First-principles data

Calculations on a neutral O_i center in cubic Cu3Ti4O12 [Im-3] (38-atom supercell, elemental reference states) with OFR2 (remark: doubtful: it includes the strain energy of another functional's geometry) yield a defect formation enthalpy ΔHf of 1.5 eV.